DFT (PBEsol) gives AgTh$_{2}$ in I4/mcm, no. 140 an elastic constant C$_{33}$ of 117.1 GPa, an elastic constant C$_{44}$ of 35.56 GPa, a Poisson's ratio (Hill) of 0.341, a v$_{L}$ (polycrystal) of 3.207 km/s, an aggregate shear-wave velocity V$_{S}$ of 1.577 km/s and a θ$_{D}$ from elastic constants of 176.2 K.